formula  symmetry  system  theory  result
Ga4PtCu3  P4/mmm  cell parameters taken from Ir3PtGa4  hybrid DFT (HSE06)  density of states within about 0.2 eV of the Fermi level 0.251 states/eV per atom
RhCu2  Fd-3m  -  HSE12s  density of states within about 0.2 eV of the Fermi level 0.370 states/eV per atom; spin polarisation near the Fermi level -41.24 %; largest spin moment on one atom 1.064 μB
Ga5PSb4  R3m  -  optB86b-vdW  density of states within about 0.2 eV of the Fermi level 0.038 states/eV per atom
PdWNbZr  Immm  ε_[010] = -1%, uniaxial  r2SCAN+D3(BJ)-ATM  density of states within about 0.2 eV of the Fermi level 0.712 states/eV per atom; energy relative to the unstrained cell 0.800 meV/atom; uniaxial stress, positive in tension -1.562 GPa